Computed values

formula; symmetry; case; method; mean relative phonon linewidth at room temperature (BTE, r2SCAN) [%]
BaThAt6; R-3; temperature: 300; Boltzmann equation in r²SCAN; 12.1